DFT results

Within LDA, Si$_{4}$CSn$_{2}$Ge in Cm (remark: doubtful: the cell and its end members may not have kept one structure) is found to have an energy relative to the composition-weighted average of Si$_{4}$CGe$_{3}$ and Si$_{4}$CSn$_{3}$ in their Cm forms of 143.4 meV/atom.